Computed values

Q: What does transition-state theory on rev-vdW-DF2//r2SCAN+rVV10 give for the reaction HfCp(NMe2)3 → C11H22HfN3* + H* (by C-H scission; HfCp(NMe2)3 = (cyclopentadienyl)tris(dimethylamido)hafnium) at a full inhibitor layer of octylphosphonic acid (bound by OctPO3H2 → PC8H18O3* + ½ H2; 5.7 per nm²), less one molecule per cell, on bare Ru(0001) surface (lateral cell area 1.57 nm², under 10 Pa of gas) (remark: not checked against measurements; from a constrained structure, not a true saddle; the inhibitors move aside, over an unknown barrier; the reference layer relaxed to a lower form; with estimated vibrations)?
A: The log10 of the rate constant from the adsorbed state in s⁻¹ at 250 °C is -60.5.

Task: estimate the transition-state theory on rev-vdW-DF2//r2SCAN+rVV10 result for the reaction O-H* + HfCl4 → O-HfCl3* + HCl at a full inhibitor layer of phenylphosphonic acid (bound by PhPO3H2 + OH* → PC6H5O3* + H* + H2O; 3.3 per nm²) on OH-terminated amorphous HfO$_{2}$ (6.7 OH nm⁻²) (lateral cell area 1.19 nm², under 10 Pa of gas) (remark: not checked against measurements; an unconfirmed saddle; one patch of a glass that a learned potential made; with estimated vibrations).
Answer: Arrhenius activation energy referenced to the adsorbed state at 250 °C 1.05 eV, log10 of the rate constant from the adsorbed state in s⁻¹ at 250 °C 3.0, log10 of the backward rate constant (s⁻¹) at 250 °C 5.7 and log10 γ (γ = reaction probability per collision) at 250 °C -7.7

Q: What does r2SCAN+rVV10 give for the reaction Hf(NMe2)4 → C8H23HfN4* + H* (by C-H scission; Hf(NMe2)4 = tetrakis(dimethylamido)hafnium) at a full inhibitor layer of (3-aminopropyl)triethoxysilane (bound by APTES → SiC7H18NO2* + C2H5O*; 1.3 per nm²) on bare W(110) surface (1.48 nm² of surface per supercell) (remark: not checked against measurements; a product has no bond to the surface, and might desorb; the reference layer relaxed to a lower form)?
A: The reaction energy to the adsorbed products, relative to the separated reactants is 0.14 eV.

Q: What does optB88-vdW//r2SCAN+rVV10 give for HfCl4 adsorbed on a full inhibitor layer of aniline (bound by aniline + OH* → C6H6N* + H2O; 4.9 per nm²), less one molecule per cell, on hydroxylated wz-ZnO(0001) slab with a bridging OH surface density of 5.6 nm⁻² (1.44 nm² of surface per supercell) (remark: not checked against measurements; the polar slab has an unscreened field)?
A: The non-dissociative adsorption energy (negative if bound) is -0.72 eV.